Calculated properties

According to RPBE//rev-vdW-DF2, CH3NC(CH2)N adsorbed on Al/Cu-terminated θ-CuAl2(101) (remark: the same calculation in rev-vdW-DF2 missed its lab check) has a formation energy (against CH4(g), NH3(g) and H2(g)) of 4.49 eV.
At the DFT (r2SCAN) level, oxygen interstitial (O_i) in amorphous In-Ga oxide with In:Ga = 1:5 (site hosting a peroxo group at defect charge 0, each O bound to two Ga (2.00, 2.09 Å for one and 1.87, 1.99 Å for the other), Fermi level at the bottom of the conduction band, with respect to 1/2 O2) (remark: a learned potential made the glass; not checked against measurements, and a related check on crystals missed; a single hole may be bound too weakly; one site in one model) shows a formation energy (charge -1) of 0.11 eV.
According to RPBE//rev-vdW-DF2, SiHI2 adsorbed on Si-terminated PtSi(011) (axes b < a < c) precovered with 17.7 Pt per nm² (1.58 nm² cell) (remark: the same calculation in rev-vdW-DF2 missed its lab check on clean surfaces; a pose with a barely broken bond is lower; an adsorbed state may be short-lived) has a formation energy (against HI(g), SiH4(g) and H2(g)) of -2.13 eV and a change in adsorption energy from the clean surface (positive if weaker) of -0.28 eV.
According to HISS, chlorine interstitial (Cl_i) in amorphous Ga-Zn oxide with Ga:Zn = 1:5 (where at net charge -1 it sits as a chloride ion forming 2.38 Å, 2.41 Å and 2.67 Å Cl–Zn bonds, electron chemical potential at the CBM, referred to (1/2)Cl2) (remark: a learned potential made the glass; not checked against measurements; one site in one model; includes a lasting rearrangement of the glass) has a formation energy (charge -1) of -2.46 eV.
According to optB88-vdW//rev-vdW-DF2, Ni(PF3)2 on the Al-terminated (100) surface of NiAl (remark: the same calculation in rev-vdW-DF2 missed its lab check) has a formation energy (against Ni(s), HF(g), PH3(g) and H2(g)) of -6.26 eV.
According to r2SCAN+rVV10//rev-vdW-DF2, SiHI2* on Ni/Si-terminated NiSi(111) with 1.9 EtCp/nm² (slab cell with a surface area of 1.54 nm²) (remark: the same calculation in rev-vdW-DF2 missed its lab check on clean surfaces) has a formation energy (against HI(g), SiH4(g) and H2(g)) of -2.97 eV.
At the r2SCAN+rVV10//rev-vdW-DF2 level, OC(O)CC(O)O adsorbed on the Pt (111) facet (remark: the same calculation in rev-vdW-DF2 missed its lab check) shows a formation energy (against H2O(g), CH4(g) and H2(g)) of 7.12 eV.
At the rev-vdW-DF2 level, SiHCl2(ads) on NbSi2(10-12) (Si-term., 7.8 CH3/nm² preadsorbed) (slab cell with a surface area of 1.53 nm²) (remark: this method missed its lab check on clean surfaces; the surface itself rearranges; may include a further rebuilding of the surface) shows a formation energy (against HCl(g), SiH4(g) and H2(g)) of -1.83 eV and a change in adsorption energy from the clean surface (positive if weaker) of 0.66 eV.
At the rev-vdW-DF2 level, CH2CH2CO adsorbed on the Ir (100) facet (remark: this method missed its lab check) shows a formation energy (against CH4(g), H2O(g) and H2(g)) of 2.08 eV.
According to r2SCAN+rVV10//rev-vdW-DF2, NH2 on Rh(111) with 2.5 Me-amd nm⁻² preadsorbed (1.57 nm² cell, Me-amd: N,N'-dimethylacetamidinate) (remark: the same calculation in rev-vdW-DF2 missed its lab check on clean surfaces; the slab's lower magnetic state isn't used) has a formation energy (against NH3(g) and H2(g)) of -0.43 eV.
At the HISS level, Pt on Si's site near the interface of pseudomorphic Si0.75Ge0.25 on Si(001) (2.1 Å into the Si0.75Ge0.25 from interface 1, at a site bonded to 4 Si, Fermi level at the VBM of Si0.75Ge0.25, against fcc Pt and Si) (remark: one site in one model; a hybrid's energy for a metal is a doubtful reference; not checked against measurements) shows a formation energy (charge +2) of 0.59 eV, a formation energy (charge +1) of 0.40 eV, a formation energy (charge 0) of 0.47 eV, a formation energy (charge -1) of 1.26 eV and a formation energy (charge -2) of 2.44 eV.
According to hybrid DFT (HSE06), (N2)_i in a-GaZnO (Ga:Zn = 5:1) (at a void-edge site hosting molecular N2 at q = 0, neither N coordinated to a metal, EF = EC, N2 gas reference) (remark: a learned potential made the glass; not checked against measurements; without dispersion; one site in one model) has a formation energy (charge 0) of 1.60 eV.
At the rev-vdW-DF2 level, CH3C(C)C(C)CH3 adsorbed on the Ru/Si-terminated (110) facet of RuSi with CsCl-type structure at an Si precoverage of 14.4 per nm² (slab cell with a surface area of 0.97 nm²) (remark: this method missed its lab check on clean surfaces; the surface itself rearranges; the layer rearranges into a higher form than its reference, and a lower one may exist) shows a formation energy (against CH4(g) and H2(g)) of 5.90 eV and a change in adsorption energy from the clean surface (positive if weaker) of -0.24 eV.
According to rev-vdW-DF2, Hf(NH2)F2 adsorbed on the Hf/N termination of HfN(100) (remark: this method missed its lab check) has a formation energy (against Hf(s), HF(g), NH3(g) and H2(g)) of -5.88 eV.
At the HISS level, oxygen interstitial close to the amorphous Al2O3/amorphous In3GaZn2O8 interface (2.3 Å into the amorphous Al2O3 from interface 1, bonded to 2 O at charge +2, bonded to 1 Al + 1 In + 1 Zn at charge -2, Fermi level at the VBM of amorphous In3GaZn2O8, against O2 molecules) (remark: one site in one model; its depth differs with its charge; not checked against measurements) shows a formation energy (charge +1) of -0.13 eV, a formation energy (charge -1) of 3.68 eV and a formation energy (charge -2) of 6.15 eV.
According to hybrid DFT (HSE06), oxygen interstitial close to the amorphous HfO2/amorphous Al2O3 interface (5.8 Å inside amorphous HfO2 from interface 1, 3×Hf + 1×O bonding in charge state +2, 4×Hf in charge state -2, Fermi level at VBM(a-HfO2), μ referenced to gas-phase O2) (remark: one site in one model; not checked against measurements) has a formation energy (charge +2) of -1.36 eV, a formation energy (charge +1) of -0.09 eV and a formation energy (charge 0) of 0.81 eV.
According to optB88-vdW//rev-vdW-DF2, SiBrI2 adsorbed on Sc/Si-terminated ScSi(010) (axes c < a < b) (remark: the same calculation in rev-vdW-DF2 missed its lab check; some starts fell apart, so it may be short-lived) has a formation energy (against HBr(g), SiH4(g), HI(g) and H2(g)) of -5.22 eV.
At the r2SCAN+rVV10//rev-vdW-DF2 level, CH2CHCC on the Al-terminated (10-11) surface of Ni2Al3 (remark: the same calculation in rev-vdW-DF2 missed its lab check) shows a formation energy (against CH4(g) and H2(g)) of 4.56 eV.
At the RPBE//rev-vdW-DF2 level, adsorbed AlH(CH3) on CoAl(110) (mixed Al/Co termination, CH2CHCH2 precoverage 3.3 nm⁻²) (slab cell with a surface area of 0.91 nm²) (remark: the same calculation in rev-vdW-DF2 missed its lab check on clean surfaces) shows a formation energy (against Al(s) and CH4(g)) of -0.88 eV and a change in adsorption energy from the clean surface (positive if weaker) of 0.24 eV.
At the HSE06 (relaxed in HSE06) level, the F_O defect in a-In-Ga-Zn-O with a cation ratio of In:Ga:Zn = 3:1:2 (replacing O that was bonded to In at 2.08, 2.16, 2.20 and 2.28 Å, Fermi energy at the conduction band edge, with respect to ½F2 and ½O2) (remark: a learned potential made the glass; not checked against measurements; one site in one model) shows a formation energy (charge +1) of -0.72 eV.
According to RPBE//rev-vdW-DF2, SiH2CH3* on Co/Si-terminated CoSi(100) with 1.9 EtCp/nm² (slab cell with a surface area of 1.56 nm²) (remark: the same calculation in rev-vdW-DF2 missed its lab check on clean surfaces) has a formation energy (against CH4(g), SiH4(g) and H2(g)) of -0.27 eV.
At the optB88-vdW//rev-vdW-DF2 level, atomic H adsorbed on Mo(110) precovered with 5.3 I per nm² (1.12 nm² cell) (remark: the same calculation in rev-vdW-DF2 missed its lab check on clean surfaces) shows a formation energy (against H2(g)) of -0.57 eV and a change in adsorption energy from the clean surface (positive if weaker) of 0.10 eV.
According to hybrid DFT (HSE06), interstitial oxygen close to the interface between Al2O3 and GaN(0001) (2.9 Å into the amorphous Al2O3 from interface 2, the N face, (000-1), of GaN against Al2O3, bonded to 2 Al + 1 O at charge 0, bonded to 4 Al at charge -2, Fermi level at the VBM of GaN, against O2 molecules) (remark: one site in one model; not checked against measurements) has a formation energy (charge 0) of 1.00 eV.
At the HISS level, carbon interstitial close to the amorphous HfO2/amorphous InGaZn4O7 interface (1.1 Å into the amorphous InGaZn4O7 from interface 2, bonded to 3 O at charge +4, bonded to 1 In + 2 O at charge 0, Fermi level at the VBM of amorphous InGaZn4O7, against graphite) (remark: one site in one model; its depth differs with its charge; not checked against measurements) shows a formation energy (charge +3) of -6.75 eV and a formation energy (charge +2) of -4.14 eV.
According to DFT (r2SCAN), As substituting for Al near the interface of Al2O3 with the cation-terminated In0.5Ga0.5As(001) surface (5.8 Å into the amorphous Al2O3 from interface 1, the upper cation-terminated (001) face of In0.5Ga0.5As against Al2O3, at a site bonded to 5 O, Fermi level at the VBM of In0.5Ga0.5As, against grey As and fcc Al) (remark: one site in one model; includes a wider rearrangement of the stack; not converged with the cell's size; not checked against measurements) has a formation energy (charge 0) of 5.34 eV.
At the r2SCAN+rVV10//rev-vdW-DF2 level, ring fragment cyclo[CH(SiCl2)CHCHCHCH] adsorbed on the Si-terminated Mo5Si3(110) facet (remark: the same calculation in rev-vdW-DF2 missed its lab check) shows a formation energy (against HCl(g), SiH4(g), CH4(g) and H2(g)) of 2.73 eV.
According to HISS, O vacancy near the amorphous ZrO2/amorphous SiO2 interface (d = 5.7 Å into a-ZrO2 from interface 2, 3 Zr nearest neighbors, EF − EV(a-ZrO2) = 0, O2-molecule chemical potential) (remark: one site in one model; a lower structure may be missing; not checked against measurements) has a formation energy (charge +2) of -1.31 eV.
According to r2SCAN+rVV10//rev-vdW-DF2, atomic Rh adsorbed on Al/Rh-terminated RhAl(110) precovered with 11.9 Al per nm² (slab cell with a surface area of 1.01 nm²) (remark: the same calculation in rev-vdW-DF2 missed its lab check on clean surfaces) has a formation energy (against Rh(s)) of -2.40 eV and a change in adsorption energy from the clean surface (positive if weaker) of -3.47 eV.
At the RPBE//rev-vdW-DF2 level, CH2OH(ad) on a Ru(10-15) slab preloaded with 1.8 C5H4Et groups per nm² (slab cell with a surface area of 1.69 nm²) (remark: the same calculation in rev-vdW-DF2 missed its lab check on clean surfaces) shows a formation energy (against CH4(g), H2O(g) and H2(g)) of 1.54 eV.
At the HISS level, interstitial H near the interface of nitrided SiO2 on Si0.75Ge0.25(110) strained to Si (5.1 Å into the amorphous SiO2 from interface 2, bonded to 1 O at charge +1, bonded to 1 Si at charge -1, Fermi level at the VBM of Si0.75Ge0.25, against H2 molecules) (remark: one site in one model; its depth differs with its charge; not checked against measurements) shows a formation energy (charge +1) of 0.68 eV and a formation energy (charge -1) of 2.12 eV.
According to RPBE//rev-vdW-DF2, AlFI adsorbed on Al-terminated D023-ZrAl3(110) (remark: the same calculation in rev-vdW-DF2 missed its lab check) has a formation energy (against Al(s), HF(g), HI(g) and H2(g)) of -3.12 eV.
At the rev-vdW-DF2 level, SiFN(CH3)2 on the Mo/Si-terminated (110) surface of tetragonal MoSi2 (remark: this method missed its lab check) shows a formation energy (against CH4(g), NH3(g), SiH4(g), HF(g) and H2(g)) of -1.09 eV.